Calculated properties

Calculations on Ni on Ge's site in rutile GeO2 in P42/mnm (charge -2, spin 1, about D2h symmetry, nucleus: Ni with 6 O at 1.99 to 2.01 Å, part of the defect and with the most spin) with PBEsol on HSE06 geometries (remark: transition-metal guests' couplings missed their lab check; the orbital term is left out, and may be large) yield an axial ⁶¹Ni hyperfine coupling b (A∥ = a + 2b) of -3.34 MHz.

Calculations on the Ni_C defect in diamond (carbon) (charge -2, spin 1, about C3v symmetry, nucleus: Ni with 4 C at 1.77 to 1.78 Å, part of the defect and with the most spin) with DFT-HSE06 (remark: transition-metal guests' couplings missed their lab check; the orbital term is left out, and may be large) yield an axial ⁶¹Ni hyperfine coupling b (A∥ = a + 2b) of 25.9 MHz.